DFT results

Q: What does DFT (r2SCAN) give for Mo2Ru3Al2Rh in Amm2, orthorhombic?
A: The E_f is -0.25 eV/atom.

Task: estimate the DFT (PBEsol) result for Ni8B3C in P422.
Answer: E_f -0.16 eV/atom

Q: What does DFT-LDA give for CuGa2AsS2 in I-4m2, tetragonal?
A: The E_f is -0.53 eV/atom.

Q: What does MS-B86bl give for GaAl3As4 in P-3m1, trigonal?
A: The E_f is -0.20 eV/atom.

Task: estimate the r2SCAN+rVV10 result for AgInSn in Ima2, orthorhombic.
Answer: E_f 0.03 eV/atom

Task: estimate the DFT-LDA result for Ti4As5 in I4/m, tetragonal.
Answer: E_f -0.83 eV/atom

Task: estimate the vdW-DF3-opt1 result for ZnSe in P6222, hexagonal.
Answer: E_f -0.53 eV/atom
In experiments on ZnSe (F-43m), the formation enthalpy is -38 kcal/mol (298 K).

Q: What does DFT (PBEsol) give for AuBS2 in I-42d, tetragonal?
A: The E_f is -0.14 eV/atom.

Q: What does RPA@r2SCAN give for BaPdH6 in R-3m, rhombohedral?
A: The E_f is -0.26 eV/atom.

Task: estimate the DFT (PBEsol) result for Pb2BiSbSe5 in Cm, monoclinic.
Answer: E_f -0.36 eV/atom

Task: estimate the DFT (PBEsol) result for YInSe2 in R3m, rhombohedral (remark: doubtful: it relaxed to a cell whose proportions differ from the given one's by over 8%).
Answer: E_f -1.27 eV/atom

Task: estimate the SCAN result for B2Al2NAsP2 in C2, monoclinic (remark: doubtful: it includes the strain energy of another functional's geometry).
Answer: E_f -0.44 eV/atom